DFT results

OH-terminated amorphous HfO<sub>2</sub> (6.7 OH nm⁻²), tetrakis(dimethylamido)hafnium adsorbed on a full inhibitor layer of 3-hexyne (bound by hexyne + H* → C6H11*; 2.5 per nm²), in-plane cell area 1.19 nm² by transition-state theory on rev-vdW-DF2//r²SCAN+rVV10 (remark: not checked against measurements; one patch of a glass that a learned potential made; with estimated vibrations) → 150 °C rate constant for desorption as the intact molecule, as log10(k/s⁻¹) 12.4
α-cristobalite SiO2(101) with 4.9 single silanols per nm², reaction O-H* + InCl3 → O-InCl2* + HCl (first ligand exchange), 1.63 nm² cell by HSE06-D3(BJ)//r²SCAN+rVV10 (remark: r2SCAN+rVV10 missed its lab check on barriers) → reaction barrier with respect to the adsorbed initial state 0.76 eV, relative energy of the TS (separated reactants = 0) -0.60 eV, transition-state energy relative to the adsorbed products 0.11 eV, effective activation barrier E<sub>eff</sub> (maximum height of any state above any preceding state, desorption included) 1.11 eV
unfunctionalized a-Al<sub>2</sub>O<sub>3</sub>, reaction HfCl4 → HfCl3* + Cl* (dissociative adsorption), A<sub>cell</sub> = 1.11 nm² by r²SCAN+rVV10 (remark: this method missed its lab check on barriers; one patch of a glass that a learned potential made) → reaction barrier with respect to the adsorbed initial state 0.13 eV, relative energy of the TS (separated reactants = 0) -3.01 eV, energy barrier in the reverse direction 0.28 eV
amorphous InGaZnO4, Ga atom (neighbours O at 1.85, 1.86 and 1.97 Å; H at 1.55 Å; nearest metal Ga at 2.99 Å; 1.55 Å from the defect) at interstitial H (charge -1; as H on metal; nearest metals Ga at 1.6 Å, Zn at 2.9 Å, Ga at 3.2 Å, In at 3.2 Å and Ga at 3.3 Å) by r²SCAN ΔSCF (remark: not checked against measurements; a learned potential made the glass; usually not the lowest form at this charge; without the cell's charged background, about 0.2 eV higher per unit of positive charge) → Ga 2p XPS binding energy shift vs. the mean over Ga atoms in the defect-free film -0.19 eV
amorphous In-Ga-Zn-O (In:Ga:Zn = 2:1:3), O atom (neighbours Zn at 1.94 Å (which has 4 O), In at 2.10 Å (6 O), In at 2.13 Å (6 O), In at 2.32 Å (6 O)), sample 1, generated by quenching, no defect introduced by HSE06 ΔSCF on r²SCAN geometries (remark: not checked against measurements; a learned potential made the glass) → O 1s XPS binding energy shift vs. the mean over O atoms in the defect-free film -0.30 eV
substitutionally doped 2H-MoSe<sub>2</sub> (P63/mmc, N on Se, site fraction 6.25%, N_N = 2.0×10²¹ cm⁻³), bulk layered material, ordered neutral dopants, lattice constants fixed at pristine r2SCAN+rVV10 values, SOC neglected by TASK on r²SCAN+rVV10 geometries (remark: not checked against measurements; its carriers are neither clearly free nor bound) → energy of the conduction valley at 0.25 of the way from K to H relative to the band edge (undoped host) 0.033 eV, change on doping in the energy of the conduction valley at 0.25 of the way from K to H relative to the band edge -0.294 eV, depth of the valence valley at K below the valence band edge (undoped host) 0.329 eV
GaN(10-10) (clean surface), Cl atom (in BCl2; bonded to B; one of 2 alike) of reacted BCl3 (split into BCl2 (on N) and Cl (on Ga)), coverage = 1.01/nm2 by r²SCAN+rVV10 (remark: other products may be lower) → length of the Cl–B bond 1.79 Å, vertical position with respect to the top non-H surface atom prior to adsorption 2.4 Å
polar orthorhombic (Pca21) ZrO2 with Y on 6.25% of the cation sites, compensating vacancies on 1.56% of the O sites and uncompensated vacancies on 1.56% of the O sites, stress-free, one quasi-random Zr30Y2O62 cell, uniform polarization reversal with oxygen crossing the cation planes, through Pbcm by r²SCAN+rVV10 (remark: not checked against measurements) → transition-state energy for polarization switching, relative to the initial polar state 129.4 meV per formula unit, energy of the polarization-reversed state with respect to the starting state, for a fixed dopant arrangement 10.9 meV per formula unit, P<sub>s</sub> = ΔP/2 along the c axis 66.8 μC cm⁻²